| Compound | System | Theory | Remark | d_avg of the bonds involved in the stretching mode [angstrom] |
|---|---|---|---|---|
| amorphous SiO2 with 4.1 OH per nm² | band of the antisymmetric C-H stretch of CH2 bonded to C and Si (mixed with the C-H stretch of CH2 bonded to two C; one mode per cell) at the reacting site before the step O-H* + O-Si(nPr)Cl2* → (O)2Si(nPr)Cl* + HCl (earlier: Si(nPr)Cl3 binds at O-H and loses Cl as HCl), 1.5 nm² cell | PBEsol | one small patch, and a learned potential made the glass | 1.108 |